Q: What does GGA-PBEsol give for TiRu4Zn2Ge (space group P4/mmm)?
A: The resistivity ρ at 300 K is 19.0 μΩ cm.

Q: What does PBEsol0 give for AgBiO$_2$ (space group C2/m, No. 12)?
A: The ω$_{max}$(Γ) of the simulation cell is 623.6 cm⁻¹.